DFT results

We ran PBE on Lu2Ru3B10 in P2/m and found that its mean atomic volume is 9.7 Å^3/atom. When La2O2Br in No. 63 is calculated with r²SCAN+rVV10, the calculated band-gap energy is 0.00 eV.